First-principles data

RPBE run on isolated Al adatom at the B-type step (triangular microfacet) on Os(0001) (remark: the same calculation in r2SCAN+rVV10 missed its lab check on barriers) finished: Ea for hopping on the upper terrace = 0.236 eV, energy barrier for hops parallel to the step, at its lower edge = 0.185 eV, downhill hopping barrier across the step, from the upper edge = 0.317 eV, additional step-edge barrier for hopping down, taken as descent saddle energy minus terrace saddle energy = 0.231 eV
GGA-PBEsol run on a single Pd adatom at an A step (with a square microfacet) of Ti(0001) (remark: the same calculation in r2SCAN+rVV10 missed its lab check on barriers) finished: Ea for hopping on the upper terrace = 0.234 eV, energy barrier for hops parallel to the step, at its lower edge = 0.246 eV, downhill hopping barrier across the step, from the upper edge = 1.240 eV, additional step-edge barrier for hopping down, taken as descent saddle energy minus terrace saddle energy = 1.092 eV
RPBE run on single Cr adatom at a square-microfacet (A-type) step on the Ni(111) surface (remark: the same calculation in r2SCAN+rVV10 missed its lab check on barriers) finished: Ea for hopping on the upper terrace = 0.036 eV, energy barrier for hops parallel to the step, at its lower edge = 0.237 eV, downhill hopping barrier across the step, from the upper edge = 0.509 eV, additional step-edge barrier for hopping down, taken as descent saddle energy minus terrace saddle energy = 0.490 eV, Eex for descent of the step (from the upper edge) = 0.536 eV, Ehrlich–Schwoebel barrier for exchange (step-descent saddle energy minus terrace saddle energy) = 0.517 eV
RPBE run on isolated Ti adatom at the B-type step (triangular microfacet) on Rh(111) (remark: the same calculation in r2SCAN+rVV10 missed its lab check on barriers) finished: Ea for hopping on the upper terrace = 0.270 eV, energy barrier for hops parallel to the step, at its lower edge = 0.125 eV, downhill hopping barrier across the step, from the upper edge = 0.754 eV, additional step-edge barrier for hopping down, taken as descent saddle energy minus terrace saddle energy = 0.611 eV, Eex for descent of the step (from the upper edge) = 0.206 eV, Ehrlich–Schwoebel barrier for exchange (step-descent saddle energy minus terrace saddle energy) = 0.064 eV
GGA-PBEsol run on isolated Zr adatom at the B-type step (triangular microfacet) on Pd(111) (remark: the same calculation in r2SCAN+rVV10 missed its lab check on barriers; the adatom is metastable, as it's lower once it enters or rearranges the surface; the program warned about an electronic state) finished: Ea for hopping on the upper terrace = 0.118 eV, energy barrier for hops parallel to the step, at its lower edge = 0.389 eV, downhill hopping barrier across the step, from the upper edge = 1.214 eV, additional step-edge barrier for hopping down, taken as descent saddle energy minus terrace saddle energy = 1.200 eV, Eex for descent of the step (from the upper edge) = 0.002 eV, Ehrlich–Schwoebel barrier for exchange (step-descent saddle energy minus terrace saddle energy) = -0.012 eV
r²SCAN+rVV10 run on stepped W(110) surface with a single Sb adatom at a close-packed step (remark: this method missed its lab check on barriers; the slab's magnetism may be an artefact) finished: Ea for hopping on the upper terrace = 0.711 eV, energy barrier for hops parallel to the step, at its lower edge = 0.557 eV, downhill hopping barrier across the step, from the upper edge = 0.817 eV, additional step-edge barrier for hopping down, taken as descent saddle energy minus terrace saddle energy = 0.387 eV, Eex for descent of the step (from the upper edge) = 1.698 eV, Ehrlich–Schwoebel barrier for exchange (step-descent saddle energy minus terrace saddle energy) = 1.269 eV
RPBE run on a single Bi adatom at a close-packed step of Cu(100) (remark: the same calculation in r2SCAN+rVV10 missed its lab check on barriers) finished: Ea for hopping on the upper terrace = 0.502 eV, energy barrier for hops parallel to the step, at its lower edge = 0.208 eV, downhill hopping barrier across the step, from the upper edge = 0.931 eV, additional step-edge barrier for hopping down, taken as descent saddle energy minus terrace saddle energy = 0.370 eV, Eex for descent of the step (from the upper edge) = 0.510 eV, Ehrlich–Schwoebel barrier for exchange (step-descent saddle energy minus terrace saddle energy) = -0.050 eV
GGA-PBEsol run on a single Nb adatom at a close-packed step of Ir(100) (remark: the same calculation in r2SCAN+rVV10 missed its lab check on barriers) finished: Ea for hopping on the upper terrace = 1.274 eV, energy barrier for hops parallel to the step, at its lower edge = 0.967 eV, downhill hopping barrier across the step, from the upper edge = 2.005 eV, additional step-edge barrier for hopping down, taken as descent saddle energy minus terrace saddle energy = 0.943 eV, Eex for descent of the step (from the upper edge) = 1.346 eV, Ehrlich–Schwoebel barrier for exchange (step-descent saddle energy minus terrace saddle energy) = 0.284 eV
r²SCAN+rVV10 run on isolated Zn adatom at the B-type step (triangular microfacet) on Ag(111) (remark: this method missed its lab check on barriers) finished: Ea for hopping on the upper terrace = 0.068 eV, energy barrier for hops parallel to the step, at its lower edge = 0.246 eV, additional step-edge barrier for hopping down, taken as descent saddle energy minus terrace saddle energy = 0.139 eV, Eex for descent of the step (from the upper edge) = 0.095 eV, Ehrlich–Schwoebel barrier for exchange (step-descent saddle energy minus terrace saddle energy) = 0.043 eV